Calculated properties

SnGe3O8 [C2/m], neutral O vacancy (site 2 of 3), 36-atom cell, μ_i = μ_i(pure element); LDA (remark: doubtful: it includes the strain energy of another functional's geometry); defect formation energy: 4.36 eV
BaLa8Ir4 [P-1], neutral La interstitial, 26-atom cell, μ_i = μ_i(pure element); PBEsol; defect formation energy: 0.85 eV